Calculated properties

Within PBEsol + Boltzmann transport with a constant relaxation time, MoPt2 [Immm] (r2SCAN-relaxed structure, a < b < c) (remark: the same calculation in r2SCAN missed its lab check on Hall coefficients for a constant mean free path; the lattice has imaginary phonons at 295 K in one or more functionals; so anisotropic that a polycrystal's value can lie far from the mean) is found to have an ordinary weak-field Hall coefficient at 295 K (negative if electron-like) (field along a) of 4.07 ×10⁻¹⁰ m³/C, an ordinary weak-field Hall coefficient at 295 K (negative if electron-like) (field along b) of 0.978 ×10⁻¹⁰ m³/C, an ordinary weak-field Hall coefficient at 295 K (negative if electron-like) (field along c) of 1.84 ×10⁻¹⁰ m³/C and an ordinary weak-field Hall coefficient at 295 K (negative if electron-like) (averaged over directions) of 2.30 ×10⁻¹⁰ m³/C.
cubic antiperovskite AlLa3N (DFT-r2SCAN optimised crystal structure) was studied in PBEsol + Boltzmann transport with a constant mean free path (remark: the same calculation in r2SCAN missed its lab check; without dispersion, so weakly bound layers or chains may lie too far apart), where its ordinary weak-field Hall coefficient at 295 K (negative if electron-like) equals 0.191 ×10⁻¹⁰ m³/C.
Within LAK + Boltzmann transport with a constant relaxation time, Ba3Al2Ge2 [Immm] (r2SCAN structure, axes a < b < c) (remark: the same calculation in r2SCAN missed its lab check on Hall coefficients for a constant mean free path; a component's sign depends on the scattering that is assumed; so anisotropic that a polycrystal's value can lie far from the mean) is found to have an ordinary weak-field Hall coefficient at 295 K (negative if electron-like) (field along a) of 45.8 ×10⁻¹⁰ m³/C, an ordinary weak-field Hall coefficient at 295 K (negative if electron-like) (field along b) of -9.76 ×10⁻¹⁰ m³/C, an ordinary weak-field Hall coefficient at 295 K (negative if electron-like) (field along c) of 5.09 ×10⁻¹⁰ m³/C and an ordinary weak-field Hall coefficient at 295 K (negative if electron-like) (averaged over directions) of 13.7 ×10⁻¹⁰ m³/C.
Within LAK + Boltzmann transport with a constant relaxation time, CaPbPd [P-62m] (DFT-r2SCAN optimised crystal structure) (remark: the same calculation in r2SCAN missed its lab check on Hall coefficients for a constant mean free path) is found to have an ordinary weak-field Hall coefficient at 295 K (negative if electron-like) (field along a) of 4.03 ×10⁻¹⁰ m³/C, an ordinary weak-field Hall coefficient at 295 K (negative if electron-like) (field along c) of 11.8 ×10⁻¹⁰ m³/C and an ordinary weak-field Hall coefficient at 295 K (negative if electron-like) (averaged over directions) of 6.62 ×10⁻¹⁰ m³/C.
Within HSE06 + Boltzmann transport with a constant mean free path, C15 LuRh2 [Fd-3m] (r2SCAN structure) (remark: the same calculation in r2SCAN missed its lab check) is found to have an ordinary weak-field Hall coefficient at 295 K (negative if electron-like) of 1.12 ×10⁻¹⁰ m³/C.
Cu2LiSi [Fm-3m] (DFT-r2SCAN optimised crystal structure) was studied in LAK + Boltzmann transport with a constant mean free path (remark: the same calculation in r2SCAN missed its lab check), where its ordinary weak-field Hall coefficient at 295 K (negative if electron-like) equals 1.66 ×10⁻¹⁰ m³/C.
Mn5Si3-type Si3Zr5 [P63/mcm] (DFT-r2SCAN optimised crystal structure) was studied in LAK + Boltzmann transport with a constant mean free path (remark: the same calculation in r2SCAN missed its lab check; a component's sign depends on the scattering that is assumed), where its ordinary weak-field Hall coefficient at 295 K (negative if electron-like) (field along a) equals -1.09 ×10⁻¹⁰ m³/C, its ordinary weak-field Hall coefficient at 295 K (negative if electron-like) (field along c) equals 3.69 ×10⁻¹⁰ m³/C and its ordinary weak-field Hall coefficient at 295 K (negative if electron-like) (averaged over directions) equals 0.501 ×10⁻¹⁰ m³/C.
Within LAK + Boltzmann transport with a constant relaxation time, CaIn2 [P63/mmc] (r2SCAN structure) (remark: the same calculation in r2SCAN missed its lab check on Hall coefficients for a constant mean free path; the mean Hall coefficient's sign depends on the scattering that is assumed; so anisotropic that a polycrystal's value can lie far from the mean) is found to have an ordinary weak-field Hall coefficient at 295 K (negative if electron-like) (field along a) of 52.1 ×10⁻¹⁰ m³/C, an ordinary weak-field Hall coefficient at 295 K (negative if electron-like) (field along c) of 19.1 ×10⁻¹⁰ m³/C and an ordinary weak-field Hall coefficient at 295 K (negative if electron-like) (averaged over directions) of 41.1 ×10⁻¹⁰ m³/C.
Within PBEsol + Boltzmann transport with a constant mean free path, Hf3Te2 [I4/mmm] (r2SCAN structure) (remark: the same calculation in r2SCAN missed its lab check; without dispersion, so weakly bound layers or chains may lie too far apart; so anisotropic that a polycrystal's value can lie far from the mean) is found to have an ordinary weak-field Hall coefficient at 295 K (negative if electron-like) (field along a) of 5.72 ×10⁻¹⁰ m³/C, an ordinary weak-field Hall coefficient at 295 K (negative if electron-like) (field along c) of -4.36 ×10⁻¹⁰ m³/C and an ordinary weak-field Hall coefficient at 295 K (negative if electron-like) (averaged over directions) of 2.36 ×10⁻¹⁰ m³/C.
Within r2SCAN + Boltzmann transport with a constant relaxation time, ThSi2-type BaGe2 [I41/amd] (r2SCAN structure) (remark: this method missed its lab check on Hall coefficients for a constant mean free path) is found to have an ordinary weak-field Hall coefficient at 295 K (negative if electron-like) (field along a) of 7.34 ×10⁻¹⁰ m³/C, an ordinary weak-field Hall coefficient at 295 K (negative if electron-like) (field along c) of 4.39 ×10⁻¹⁰ m³/C and an ordinary weak-field Hall coefficient at 295 K (negative if electron-like) (averaged over directions) of 6.36 ×10⁻¹⁰ m³/C.
Within HSE06 + Boltzmann transport with a constant relaxation time, AsGa2Rh5 [Pbam] (relaxed using the r2SCAN functional, c the shortest axis and b the longest) (remark: the same calculation in r2SCAN missed its lab check on Hall coefficients for a constant mean free path) is found to have an ordinary weak-field Hall coefficient at 295 K (negative if electron-like) (field along a) of 3.48 ×10⁻¹⁰ m³/C, an ordinary weak-field Hall coefficient at 295 K (negative if electron-like) (field along b) of 2.96 ×10⁻¹⁰ m³/C, an ordinary weak-field Hall coefficient at 295 K (negative if electron-like) (field along c) of 2.52 ×10⁻¹⁰ m³/C and an ordinary weak-field Hall coefficient at 295 K (negative if electron-like) (averaged over directions) of 2.99 ×10⁻¹⁰ m³/C.
LuAuGe [P63mc] (r2SCAN structure) was studied in r2SCAN with spin–orbit coupling + Boltzmann transport with a constant mean free path (remark: the same calculation in r2SCAN missed its lab check; the mean Hall coefficient's sign depends on the scattering that is assumed), where its ordinary weak-field Hall coefficient at 295 K (negative if electron-like) (field along a) equals -106 ×10⁻¹⁰ m³/C, its ordinary weak-field Hall coefficient at 295 K (negative if electron-like) (field along c) equals -11.3 ×10⁻¹⁰ m³/C and its ordinary weak-field Hall coefficient at 295 K (negative if electron-like) (averaged over directions) equals -74.4 ×10⁻¹⁰ m³/C.